Simulation summary

wurtz-stannite Ag<sub>2</sub>HgGeS<sub>4</sub> was studied in MACE-MPA-0+D3(BJ) (machine-learned potential), where its lowest optical phonon frequency at Γ (imaginary shown as negative) equals 18.87 cm⁻¹.
Within rVV10, CS2 (space group P42/mnm) (at 2 GPa) is found to have a lowest optical phonon frequency at Γ (imaginary shown as negative) of 79.74 cm⁻¹.
Within SevenNet-l3i5 (machine-learned potential), Li2CaMgF6 (space group R3) is found to have a lowest optical phonon frequency at Γ (imaginary shown as negative) of 122.1 cm⁻¹.
Within GGA-PBEsol, MoMnAs (space group #129) (remark: not the ground state) is found to have a lowest optical phonon frequency at Γ (imaginary shown as negative) of 85.57 cm⁻¹.
Within MACE-MPA-0 (machine-learned potential), HgPb<sub>3</sub>Se<sub>2</sub>Te<sub>2</sub> (space group #65) is found to have a lowest optical phonon frequency at Γ (imaginary shown as negative) of -35.39 cm⁻¹.
Co2Pt2Ni3 (space group R3m) was studied in EAM (force field), where its lowest optical phonon frequency at Γ (imaginary shown as negative) equals 40.48 cm⁻¹.
TaWO5 (space group C2/c) was studied in MACE-MPA-0 (machine-learned potential), where its lowest optical phonon frequency at Γ (imaginary shown as negative) equals -32.79 cm⁻¹.
Within GGA-PBEsol, Nb<sub>8</sub>Pt (space group #69) is found to have a lowest optical phonon frequency at Γ (imaginary shown as negative) of 107.9 cm⁻¹.
Within AM05, Ba<sub>2</sub>CN<sub>2</sub>H<sub>2</sub> (space group #164) is found to have a lowest optical phonon frequency at Γ (imaginary shown as negative) of 45.56 cm⁻¹.
Within MACE-MPA-0 (machine-learned potential), TaAu (space group #67) is found to have a lowest optical phonon frequency at Γ (imaginary shown as negative) of 27.77 cm⁻¹.
CsCl<sub>3</sub> (space group #166) was studied in PET-OMat-S (machine-learned potential), where its lowest optical phonon frequency at Γ (imaginary shown as negative) equals 38.39 cm⁻¹.
C<sub>2</sub>H<sub>4</sub>O<sub>2</sub>SSe (space group #7) (at 4.5 GPa) was studied in rVV10, where its lowest optical phonon frequency at Γ (imaginary shown as negative) equals 40.37 cm⁻¹.